Simulation summary

compound, space group, case, functional, result
Si (silicon), Fd3̄m, "Si primary knock-on atom (PKA), bonded to 4 Si, 144-atom cell at 0 K, kicked about 3° off [111], 3° from pointing at a bonded neighbour, on a line that passes 0.1 Å from the Si atom 2.4 Å ahead, one trajectory after a recoil of 13.1 eV", r2SCAN molecular dynamics, PKA kinetic energy at t = 36.44 fs 0.98 eV; PKA kinetic energy at t = 55.87 fs 0.35 eV; PKA kinetic energy at t = 84.31 fs 0.03 eV
Si₂N₂O (disilicon dinitride oxide), -, "O primary knock-on atom (PKA), sinoite structure, axes c < b < a, bonded to 2 Si, 200-atom cell at 0 K, kicked along [0.34 -0.12 -1], 70° from pointing at a bonded neighbour, on a line that passes 0.9 Å from the N atom 3.4 Å ahead, one trajectory after a recoil of 10.9 eV", r2SCAN molecular dynamics, PKA kinetic energy at t = 2.94 fs 10.04 eV; PKA kinetic energy at t = 3.92 fs 9.55 eV; PKA kinetic energy at t = 5.91 fs 8.53 eV; PKA kinetic energy at t = 9.06 fs 6.90 eV; PKA kinetic energy at t = 12.5 fs 5.08 eV; PKA kinetic energy at t = 19.35 fs 2.40 eV
Al₂O₃ (alumina), -, "O primary knock-on atom (PKA), corundum structure, bonded to 4 Al, 190-atom cell at 0 K, kicked along [0.96 -1 0.04 0.74], 29° from pointing at a bonded neighbour, on a line that passes 0.8 Å from the O atom 2.6 Å ahead, one trajectory after a recoil of 46.9 eV", r2SCAN molecular dynamics, PKA kinetic energy at t = 311.82 fs 0.14 eV; PKA kinetic energy at t = 469.31 fs 0.03 eV
ordered Si₀.₅Ge₀.₅, F4̄3m, "Si primary knock-on atom (PKA), bonded to 4 Ge, 144-atom cell at 0 K, kicked about 3° off [110], 38° from pointing at a bonded neighbour, on a line that passes 0.2 Å from the Si atom 3.9 Å ahead, one trajectory after a recoil of 20.6 eV", r2SCAN molecular dynamics, PKA kinetic energy at t = 36.79 fs 8.64 eV; PKA kinetic energy at t = 55.46 fs 6.86 eV; PKA kinetic energy at t = 82.93 fs 0.64 eV; PKA kinetic energy at t = 124.53 fs 0.23 eV; PKA kinetic energy at t = 187.96 fs 0.34 eV; PKA kinetic energy at t = 275.71 fs 0.18 eV
MgO, Fm-3m, "recoiling O atom, bonded to 6 Mg, 184-atom cell at 0 K, kicked along [-0.73 -0.14 -1], 37° from pointing at a bonded neighbour, on a line that passes 0.6 Å from the O atom 2.9 Å ahead, one trajectory after a recoil of 27.1 eV", r2SCAN molecular dynamics, PKA kinetic energy at t = 2.49 fs 25.73 eV; PKA kinetic energy at t = 3.74 fs 23.80 eV; PKA kinetic energy at t = 5.66 fs 19.26 eV; PKA kinetic energy at t = 8.45 fs 13.10 eV; PKA kinetic energy at t = 12.72 fs 9.28 eV; PKA kinetic energy at t = 19.03 fs 4.51 eV
C (carbon), Fd3̄m, "C primary knock-on atom (PKA), bonded to 4 C, 184-atom cell at 0 K, kicked along [-1 -0.48 0.9], 16° from pointing at a bonded neighbour, on a line that passes 0.4 Å from the C atom 1.5 Å ahead, one trajectory after a recoil of 56.3 eV", r2SCAN molecular dynamics, PKA kinetic energy at t = 270.8 fs 0.06 eV
GaAs (gallium arsenide), F4̄3m, "As primary knock-on atom (PKA), bonded to 4 Ga, 144-atom cell at 0 K, kicked along [0.32 -0.48 1], 26° from pointing at a bonded neighbour, on a line that passes 1.1 Å from the Ga atom 2.2 Å ahead, one trajectory after a recoil of 17.2 eV", r2SCAN molecular dynamics, PKA kinetic energy at t = 6.42 fs 15.92 eV; PKA kinetic energy at t = 8.17 fs 15.02 eV; PKA kinetic energy at t = 11.87 fs 12.31 eV; PKA kinetic energy at t = 18.4 fs 7.05 eV; PKA kinetic energy at t = 26.78 fs 5.16 eV; PKA kinetic energy at t = 39.86 fs 3.93 eV
SiC (silicon carbide), P6₃mc, "C primary knock-on atom (PKA), 4H polytype, on one of the polytype's inequivalent sites, bonded to 4 Si, 192-atom cell at 0 K, kicked about 3° off the line of one of its bonds, towards that neighbour, 3° from pointing at a bonded neighbour, 68° from the c axis, on a line that passes 0.1 Å from the Si atom 1.9 Å ahead, one trajectory after a recoil of 42.8 eV", r2SCAN molecular dynamics, PKA kinetic energy at t = 24.45 fs 6.00 eV; PKA kinetic energy at t = 36.17 fs 0.50 eV; PKA kinetic energy at t = 55.23 fs 2.15 eV; PKA kinetic energy at t = 80.17 fs 3.08 eV; PKA kinetic energy at t = 121.24 fs 0.84 eV; PKA kinetic energy at t = 181.43 fs 0.38 eV